| Compound | Space group | System | Theory | Remark | Isotropic ⁹⁹Tc hyperfine coupling a [MHz] | Axial ⁹⁹Tc hyperfine coupling b (A∥ = a + 2b) [MHz] |
|---|---|---|---|---|---|---|
| InGaZnO4 | P2/m | substitutional Tc on the Ga site, Ga and Zn ordered in rows, charge 0, spin 2, about Cs symmetry, nucleus: Tc with 5 O at 2.00 to 2.20 Å, part of the defect and with the most spin | r2SCAN on HSE06 geometries | transition-metal guests' couplings missed their lab check; the orbital term is left out, and may be large | -224 | -25.8 |
| monoclinic ZrO2 | P21/c | Tc on Zr's site, charge 0, spin 3/2, about C1 symmetry, nucleus: Tc with 6 O at 1.94 to 2.16 Å, part of the defect and with the most spin | HSE06 | transition-metal guests' couplings missed their lab check; the orbital term is left out, and may be large | -341 | 7.80 |
| beta-Si3N4 | - | substitutional Tc on the Si site, charge -2, spin 1/2, about C1 symmetry, nucleus: Tc with 5 N at 1.96 to 2.45 Å, part of the defect and with the most spin | HSE06 | transition-metal guests' couplings missed their lab check; the orbital term is left out, and may be large | -235 | -114 |